{"formula": "Sc3Mg2Ni2", "sg": "Cmmm", "xc": "DFT-r2SCAN", "magnetic moment per atom [μB per atom]": 0.00}
{"formula": "Rb3Cu2VCl9", "sg": "P-3m1", "xc": "r²SCAN+U+rVV10", "magnetic moment per atom [μB per atom]": 0.20}